Computed values

Compound & Symmetry & Case & Theory & Remark & Result \\
\hline
H-Ge(100)(2×1) with one Ge-H bond on each dimer atom & - & recoil ejection of Ge from the surface, kick along the outward normal to the Ge atom, which has 4 Ge-Ge bonds to the surface and lies 2.72 Å below the highest atom, 1.28 nm² cell at 0 K & r²SCAN molecular dynamics & not checked against measurements & outward kinetic energy of escaped germanium (estimated, 10.96 eV recoil) 0.22 eV \\
W & Im-3m & randomly placed As atoms on W sites, 3.0 per 100 lattice sites & r²SCAN on PBEsol geometries & - & rough proportion of the projected density of states (PDOS) at the Fermi energy due to tungsten 99 %; rough proportion of the projected density of states (PDOS) at the Fermi energy due to arsenic 1 % \\
bare Ta(110) & - & ordered monolayer of the amine C18H39N (R-NH2 → RNH2*, R = octadecyl), 5.21 molecules per nm², 2 per cell & optB88-vdW on rev-vdW-DF2 geometries & this kind of calculation missed its lab check; such changes were mostly too negative; noisy by about 0.05 eV & work function change upon coating -3.04 eV \\
clean m-HfO2(-111) & - & surface Hf atom (bonded to 6 O, and to O of the adsorbate; 1.3 Å below the adsorbate-free surface's top heavy atom) beside intact adsorbed H2O2, coverage 0.76 per nm² & r²SCAN on r²SCAN+rVV10 geometries & at best metastable, as a reacted form is lower & Bader atomic charge q(Hf) in the electronic ground state 2.64 e; Bader charge of Hf with the core hole (hole charge included) 2.77 e \\